Crystal	Symmetry	Functional	Volume [Å³ per atom]
Y$_6$Pd$_2$Zn	Immm, orthorhombic	r2SCAN	26